At the r²SCAN+rVV10 with HSE06 band edges level, Br_S in 1T-hafnium(IV) sulfide (under the most favourable growth conditions for the dopant, Δμ_Br = -1.53 eV and Δμ_S = -1.85 eV relative to the elemental phases) (remark: not checked against measurements) shows a ΔEf(q = +1) with the Fermi energy at the VBM of -1.41 eV and a defect formation energy E^f for a mid-gap Fermi level of -0.48 eV.
According to LAK on r²SCAN geometries, an O atom (of a hydroxyl; neighbours Ga at 1.88 Å (which has 4 O), In at 2.15 Å (6 O); H at 0.988 Å; 0.99 Å from the defect) at interstitial H (charge +1; as a hydroxyl; nearest metals Ga at 2.4 Å, In at 2.5 Å, Ga at 2.5 Å, Ga at 2.8 Å and Ga at 3.0 Å) in a-InGaZnO (In:Ga:Zn = 2:3:1) (remark: such values missed their lab check; a learned potential made the glass; includes a lasting rearrangement of the glass; the sign means little, as η is near 1) has a ¹⁷O C_Q of -5.51 MHz and a quadrupolar asymmetry of 0.86.
According to DFT (r2SCAN), Mg_Ge in hexagonal germanium(IV) oxide (total magnetic moment 0 μB for q = 0 and 1 μB for q = -1, metastable configuration at q = -1) (remark: it has rearranged away from the named sites; one vibration describes it poorly; from an extrapolated curve; such barriers missed their lab check, and real ones can be far lower) has a classical electron capture barrier at charge 0 from the configuration coordinate diagram of 0.59 eV, an activation barrier for capture of an electron at charge 0, Marcus model of 0.53 eV and a Marcus barrier height for hole trapping at the defect with charge -1 of 0.50 eV.
According to r²SCAN molecular dynamics, the boron recoil atom in boron nitride (BN) (hexagonal BN structure, bonded to 3 N, 192-atom cell at 0 K, at r2SCAN+rVV10's lattice, kicked about 3° off [10-10], 59° from pointing at a bonded neighbour, on a line that passes 0.1 Å from the N atom 2.9 Å ahead, one trajectory after a recoil of 67.5 eV) has an E_pot(t = 2.28 fs) − E_pot(perfect crystal) of 6.80 eV, an E_pot(t = 3.28 fs) − E_pot(perfect crystal) of 9.13 eV, an E_pot(t = 4.67 fs) − E_pot(perfect crystal) of 14.04 eV, an E_pot(t = 6.87 fs) − E_pot(perfect crystal) of 42.17 eV, an E_pot(t = 10.38 fs) − E_pot(perfect crystal) of 32.30 eV and an E_pot(t = 15.36 fs) − E_pot(perfect crystal) of 33.84 eV.
At the r²SCAN+rVV10 level, 4H-SiC(000-1), with one H on each top C atom, after replacing 6.1 H per nm² by Cl (0.98 nm² cell) (remark: on the hexagonally stacked one of this polytype's two terraces) shows a mean Bader charge of added Cl bonded to 1 C of -0.27 e and a d_Cl-C (avg.), added Cl bound to 1 C of 1.826 Å.
At the PBEsol + non-self-consistent spin-orbit coupling on rescaled r²SCAN geometries level, a free-standing 0.57 nm thick (001) film of TaP (space group I41md) (4 atomic layers, unlike faces with the top one Ta-terminated, with 9 N atoms/nm² adsorbed in an ordered layer on the top face, 300 K, current along the less conductive in-plane <100> axis) (remark: not checked against measurements) shows a ballistic conductance per width G/W at -0.2 eV relative to the Fermi level of 4.71 G₀/nm, a ballistic conductance per width G/W at -0.1 eV relative to the Fermi level of 5.74 G₀/nm, a ballistic conductance per width G/W at +0.1 eV relative to the Fermi level of 4.26 G₀/nm and a ballistic conductance per width G/W at +0.2 eV relative to the Fermi level of 3.56 G₀/nm.
At the DFT (r2SCAN) level, GaN (wurtzite), Ca content 8.33% and Zr content 8.33% of cation sites ((0001) thin film, 0% epitaxial strain, one Ga₄₀Ca₄Zr₄N₄₈ SQS supercell, lowest unconstrained path found for ferroelectric switching of 48 f.u.) (remark: not checked against measurements) shows a ΔEsw (switching barrier) of 88.6 meV per formula unit.
According to DFT (r2SCAN), R3m-structured InGaZnO₄ with 4.9×10²⁰ Zr atoms per cubic centimeter in place of 4% of its Zn atoms (crystalline, Ga and Zn in distinct layers, ordered neutral dopants, lattice constants fixed at pristine r2SCAN values, SOC neglected) (remark: not checked against measurements) has an EF − EC (rigid-band approximation, undoped host at the same electron concentration) of 1.135 eV and a rigid-band DOS at EF of the host at the same n-type carrier concentration of 1.7e+21 per eV per cm³.
According to r²SCAN molecular dynamics, the tungsten recoil atom in tungsten(IV) sulfide (WS₂) (2H polytype, bonded to 6 S, 150-atom supercell at 0 K, r2SCAN+rVV10 lattice, recoil along [-1 0.52 0.48 0.11], 36° off a bond direction, passing 0.9 Å from the W atom 3.0 Å ahead) (remark: not checked against measurements; run without spin, though a magnetic state lies lower) has a stored energy E_stored of the relaxed displacement damage from a primary knock-on atom of 35.7 eV of 8.28 eV.
At the r²SCAN+rVV10 level, free-standing rs-GaN(110) (bulk space group Fm-3m, thickness of 10 cation layers) (2 by 2 cell, each surface having taken up 5 H₂O for every 50 Å²) (remark: not checked against measurements) shows an interlayer relaxation between cation layers 1 and 2 relative to the bulk (numbered from the surface, averaged over both faces) of 31.4 %, an interlayer relaxation between cation layers 2 and 3 relative to the bulk (numbered from the surface, averaged over both faces) of 3.2 %, an interlayer relaxation between cation layers 3 and 4 relative to the bulk (numbered from the surface, averaged over both faces) of -0.9 %, an interlayer relaxation between cation layers 4 and 5 relative to the bulk (numbered from the surface, averaged over both faces) of 0.3 % and an interlayer relaxation between cation layers 5 and 6 relative to the bulk (numbered from the surface, averaged over both faces) of -0.5 %.
At the transition-state theory on HSE06-D3(BJ)//r²SCAN+rVV10 with a CCSD(T) cluster correction level, the etch step (*NH)SiF(CH3)2 + HF(g) + H2O(g) → *NH2 + H2O(g) + SiF2(CH3)2(g) (HF breaking the last Si-N back bond, with H2O as the proton's relay) on single-silanol-terminated (101) surface of α-cristobalite SiO₂ with a hydroxyl density of 4.9 nm⁻² (computational cell spanning 1.63 nm² in the surface plane) (remark: r2SCAN+rVV10 missed its lab check on barriers; a higher saddle may lie on the way) shows a log10 of the forward rate constant (s⁻¹) at 25 °C, starting from the adsorbed reactant of -2.3, a log10 of the forward rate constant (s⁻¹) at 250 °C, starting from the adsorbed reactant of 3.9 and a log10 of the forward rate constant (s⁻¹) at 600 °C, starting from the adsorbed reactant of 7.2.
At the hybrid DFT (HSE06) level, Ge on Zr's site next to a vacancy of O in monoclinic ZrO2 (space group P21/c) (charge +1, spin 1/2, on the O site with 3 Zr at a mean 2.09 Å, about C1 symmetry, nucleus: Zr with 7 O at 2.06 to 2.28 Å, 3.72 Å from the atom with the most spin) (remark: this charge is never the stable one; the isotropic part lacks core polarization) shows a ⁹¹Zr anisotropic hyperfine coupling constant b (A∥ = a + 2b) of -0.69 MHz.
At the ωB97X-D3(BJ) level, the gas-phase ligand-exchange TS for VCl₄ + SiH₂Cl₂ → VHCl₃ + SiHCl₃ (doublet reaction channel) shows a Si···Cl separation in the nascent bond of 2.31 Å and a MBO of the forming Si–Cl bond of 0.64.
At the hybrid DFT (HSE06) level, B_Ga in ordered Ga₀.₁₂₅Al₀.₈₇₅N (space group Cm, #8) (chemically ordered alloy) shows a closest boron–nitrogen distance, charge state +1 of 1.53 Å and a Δr(B) from the lattice site, q = +1 of 0.49 Å.
At the DFT (r2SCAN) level, C_Al in ordered In₀.₂₅Al₀.₇₅P (space group P-43m, #215) (chemically ordered alloy) shows a no. of unpaired e⁻ (charge +1) of 0.0, a no. of unpaired e⁻ (charge 0) of 1, a no. of unpaired e⁻ (charge -1) of 0.0 and a C local moment for q = 0 (PAW sphere) of 0.33 Bohr magnetons.
At the hybrid DFT (HSE06) level, Ti on Mg's site next to a vacancy of Mg in MgO (space group Fm-3m) (charge +1, spin 1/2, about Cs symmetry, nucleus: O with 6 Mg at 2.08 to 2.14 Å, 2.94 Å from the atom with the most spin, mean of 2 alike) (remark: HSE06, which gave the structure, may spread the hole too far) shows a ¹⁷O isotropic hyperfine coupling constant of -2.11 MHz, an electron–nuclear dipolar coupling constant T for ¹⁷O (A∥ = A_iso + 2T) of -4.98 MHz, a ¹⁷O quadrupole coupling constant of -0.72 MHz, a η_EFG of 0.56, a site spin magnetisation (Voronoi-cell integration) of 0.027 electrons and a net s-electron spin within the atom's projector augmented-wave sphere of 0.001 electrons.